Calculated properties

## pristine iridium (111) substrate, Pt atom (in C8H13Pt; bonded to 4 C, and to 3 Ir of the surface) of the adsorbed product of the step Pt(MeCp)Me3 → Pt(MeCp)Me2* + Me*, at a coverage of 0.98/nm²
r²SCAN+rVV10 results
remark: the product may have lower forms
smallest bonded Pt–C distance: 2.09 Å
longest Pt–C bond length: 2.35 Å
d_min(Pt_ads–Ir_surf): 2.57 Å
maximum Pt–Ir bond distance to the substrate: 2.82 Å
z − z(top heavy atom of the adsorbate-free surface): 2.1 Å